{"formula": "hexagonal GaS (0001)/cubic Si (110) heterojunction", "xc": "r2SCAN+rVV10 with HSE06 band edges", "valence band offset of GaS with respect to Si [eV]": -0.787, "conduction band offset of GaS with respect to Si [eV]": 0.375}
{"formula": "cubic LiI (100) contacted by tetragonal Ti5Si4 (001)", "xc": "r2SCAN+rVV10 with HSE06 band edges", "remark": "this method failed a lab check: a barrier's change between two metals on one substrate", "Schottky barrier to the conduction band [eV]": 2.42, "Schottky barrier to the valence band [eV]": 2.54}
{"formula": "R-3m MoB2(01-12) on P42/mnm SnO2(110)", "xc": "r2SCAN+rVV10", "remark": "this method failed a lab check: work of separation", "separation work [J/m^2]": 2.03}
{"formula": "fcc Pt (111)/tetragonal TiSb2 (112) junction", "xc": "r2SCAN+rVV10", "separation work [J/m^2]": 3.14, "smallest cross-interface atomic separation [Å]": 2.61, "Φ(Pt) − Φ(TiSb2) [eV]": 1.35}
{"formula": "cubic AlSb (110)/cubic FeSi (110) junction", "xc": "r2SCAN+rVV10", "separation work [J/m^2]": 2.36, "smallest cross-interface atomic separation [Å]": 2.37, "interface dipole Δ [eV]": -0.897}
{"formula": "1L-PtTe2/Bi (0001) interface", "xc": "r2SCAN+rVV10", "unrelaxed work of separation W_sep [J/m^2]": 0.359, "interlayer distance [Å]": 3.10, "work function Φ of the contact [eV]": 4.16, "vacuum level shift on adding the 2D layer [eV]": 0.169}
{"formula": "cuprite Cu2O (110)/monoclinic SrSiO3 (100) heterojunction", "xc": "r2SCAN+rVV10 with HSE06 band edges", "valence band offset of Cu2O with respect to SrSiO3 [eV]": 3.66, "conduction band offset of Cu2O with respect to SrSiO3 [eV]": -0.842}
{"formula": "I4/mmm In(110) on P2/c ScNbO4(110), fit 2", "xc": "r2SCAN+rVV10 with HSE06 band edges", "remark": "this method failed a lab check: a barrier's change between two metals on one substrate", "Schottky barrier to the conduction band [eV]": 0.933, "Schottky barrier to the valence band [eV]": 4.20}